First-principles data

CuPS (space group Pnma); hybrid DFT (HSE06); net magnetization: 0.00 μB per atom
La3Sb (space group Pm-3m); DFT (PBE); net magnetization: 0.00 μB per atom